Computed values

Q: What does ωB97M-V//ωB97X-D3(BJ) give for dissociative electron ionization of gas-phase Mo(CO)5(thf) in which the charge goes to the released oxolane, with neutral Mo(CO)5 and 2 outgoing electrons (thf: tetrahydrofuran) (remark: not checked against measurements)?
A: The thermochemical threshold energy at 0 K is 10.29 eV.

Task: estimate the HSE06 + one-dimensional multiphonon theory result for a nearest-neighbor H_i–W_Hf pair in ordered Hf0.5Zr0.5O2 (space group Pc) (N↑ − N↓ equivalent to 1 μB at q = 0 and 2 μB at q = -1, higher-lying local minimum at q = -1) (remark: the carrier changes its orbital on the way; from an extrapolated curve; such values missed their lab check badly, and real capture can be far faster).
Answer: direct multiphonon capture cross-section at 300 K (electron capture at charge 0) 6.3e-15 cm², direct multiphonon capture cross-section at 150 K (electron capture at charge 0) 6.5e-15 cm², direct multiphonon capture cross-section at 450 K (electron capture at charge 0) 6.1e-15 cm², direct multiphonon capture coefficient at 300 K (electron capture at charge 0) 5.5e-08 cm³/s and activation energy of the capture cross-section near 300 K (electron capture at charge 0) 0.00 eV

Task: estimate the RPBE//rev-vdW-DF2 result for the reaction of adsorbed SiH4 with adsorbed Cl to form adsorbed SiH3 and HCl on the Si-terminated (210) surface of HfSi (lattice constants b < c < a) (remark: the path's real top is probably higher; only an estimate, as no saddle converged; a reactant or product has no intact minimum).
Answer: activation barrier from the separately adsorbed reactants 2.02 eV

Task: estimate the HSE06 result for the point defect As_N in AlN (spin-polarized, total moment 1 μB at charge state +1 and 0 μB at charge state 0) (remark: such energies were too low in their lab check).
Answer: vertical emission energy if radiative (electron capture at charge +1) 3.50 eV, vertical photoionization energy (electron release from charge 0) 5.07 eV, vertical emission energy if radiative (hole capture at charge 0) 0.52 eV and vertical photoionization energy (hole release from charge +1) 2.09 eV

Task: estimate the LAK on r2SCAN geometries result for GaAs (F-43m) at 6.25% Hg occupancy of the Ga site (1.4×10²¹ Hg atoms per cm³) (neutral dopants in a periodic supercell, undoped r2SCAN lattice parameters, without SOC) (remark: not checked against measurements).
Answer: shift on doping of the lowest level into which the valence band edge splits -0.749 eV, spectral weight of the lowest level into which the valence band edge splits 12 %, shift on doping of the second-lowest level into which the valence band edge splits 0.262 eV and spectral weight of the second-lowest level into which the valence band edge splits 85 %

Q: What does LAK on r2SCAN geometries give for an O atom (bonded to 2 In, 1 Ga and 1 Zn; 3.24 Å from the defect) at an O vacancy holding one H (charge -1; as H on metal; the missing O was bonded to 2 Ga and 1 Zn; nearest metals Ga at 1.4 Å, Zn at 1.9 Å, Ga at 2.3 Å, Ga at 3.0 Å and Zn at 3.4 Å) in amorphous InGaZnO4 (remark: such values missed their lab check; a learned potential made the glass; it may ionize in a larger cell; metals trap two of the electrons, and in HSE06 such forms are almost never as stable as charge +1)?
A: The quadrupole coupling C_Q of ¹⁷O is 1.82 MHz.

Task: estimate the RPBE on r2SCAN geometries result for one impact of a neutral 25 eV Ne atom on Si(100)-(2×1), with one Br on each dimer atom (incident along the normal, on a line that passes 0.93 Å from Br 2.1 Å above the top and 0.70 Å from Si at the top, slab at 0 K) (remark: not checked against measurements; one trajectory, not a mean).
Answer: lasting energy change (of the relaxed slab and whatever left it, at rest, over the untouched slab and the free projectile) 4.85 eV

Task: estimate the RPBE//rev-vdW-DF2 result for the reaction Co(iPr-dad)2* → Co(CH3CH(CH3)NCHCNCH(CH3)CH3)(iPr-dad)* + H* on Co/Si-terminated CoSi(100) precovered with 20.5 Co per nm² (1.56 nm² cell, iPr-dad: 1,4-diisopropyl-1,4-diazabutadiene) (remark: the surface itself rearranges; may include the slab's own magnetism; DFT didn't follow the whole path).
Answer: energy of the transition state relative to the gas-phase reactant 0.51 eV

Q: What does LAK on r2SCAN+rVV10 geometries give for 2H-MoTe2 (P63/mmc) with As on 1% of the Te sites (2.6×10²⁰ cm⁻³) (bulk layered crystal, periodic array of neutral dopants, at the undoped r2SCAN+rVV10 lattice, no spin-orbit coupling) (remark: the same calculation in HSE06 missed its lab check)?
A: The optical effective mass along c (undoped host with as many holes in rigid bands) is 1.71 m_e and the optical effective mass perpendicular to c (undoped host with as many holes in rigid bands) is 0.971 m_e.

Q: What does G0W0@ωB97X-D3(BJ)//ωB97X-D3(BJ) give for gaseous Zr(NH2)2(NMe2) (name: diamido(dimethylamido)zirconium) (remark: not checked against measurements)?
A: The binding energy of occupied level 19 (counted from the highest, with levels of like energy grouped) is 34.8 eV and the binding energy of occupied level 20 (counted from the highest, with levels of like energy grouped) is 35.8 eV.

Q: What does r2SCAN-D4/SMD//B3LYP-D4 with 12 explicit outer waters give for the aqueous complexation of [V(H2O)6]³⁺ with the dianion C6H4O2²⁻ yielding [V(C6H4O2)(H2O)4]⁺ plus 2 H2O (ligand, in any protonation state: catecholate) (remark: the same calculation in ωB97M-V/SMD missed its lab check; the method's mean absolute error on like measurements is 2.9 log units)?
A: The log10 of the binding constant at 25 °C is 23.3.

Task: estimate the PBEsol ΔSCF on r2SCAN+rVV10 geometries result for a Si atom (in Cl5Si2; bonded to 2 Cl and Si, and to O of the surface) of the adsorbed product of the step O-H* + Si2Cl6 → O-Si(SiCl3)Cl2* + HCl (SiCl3 = trichlorosilyl) on Si0.5Ge0.5(100) with Si–OH and Ge–H on every dimer, alternating sides along the dimer row (surface concentration Γ = 0.82 nm⁻²) (remark: its lab check passed, but had no case like this; one random arrangement of the alloy; the product may have lower forms).
Answer: core-level Si 2p3/2 binding energy (from the vacuum level of the adsorbate-free surface, calibrated to one measured line) 107.15 eV and core-level Si 2p3/2 binding-energy shift (relative to the substrate's own line) 3.38 eV

Q: What does r2SCAN+rVV10 give for a surface N atom (bonded to 2 Ta, and to C of the adsorbate; 0.7 Å above the adsorbate-free surface's top heavy atom) beside intact adsorbed CO2 on clean c-TaN(100) with a distorted structure (surface concentration Γ = 0.65 nm⁻²) (remark: the thin slab distorts; the surface is metastable, as it has a lower form; a bond of the surface opens)?
A: The shortest bond length N-Ta is 2.07 Å, the longest bond length N-Ta is 2.09 Å and the bond length N-C (to the adsorbate) is 1.41 Å.

Task: estimate the HSE06 on r2SCAN geometries result for GaAlAs2 in the P-4m2 structure with 12.5% Si occupancy of the Ga sublattice (1.4×10²¹ cm⁻³) (ordered-alloy model without spin-orbit coupling, periodic arrangement of neutral dopant atoms, undoped bulk r2SCAN cell dimensions) (remark: this method missed its lab check; the sampled k-points may miss some valleys).
Answer: Fermi level above the valence band edge 2.191 eV, rise of the absorption edge 0.338 eV, optical effective mass of the electrons 0.354 m_e and unscreened plasma energy 2.31 eV

Q: What does B3LYP-D4/C-PCM with no outer waters give for the monocation [Zn(C3H4N2)2(OH)(H2O)]⁺ in water solution (distorted tetrahedral, singlet, ligand bound by 2 ring N, protonated at ring N ×2; ligand, in any protonation state: imidazole)?
A: The O-H bond length of the most positive H is 0.972 Å, the zero-point energy is 480.5 kJ/mol and the coordination number of Zn is 4.

Q: What does rev-vdW-DF2 give for CCN(ads) on Pt(111)?
A: The net Bader charge on the adsorbate is -0.29 e, the work function change on adsorption (one adsorbate per 1.29 nm²) is 0.53 eV and the highest harmonic wavenumber of the adsorbate is 2158 cm-1.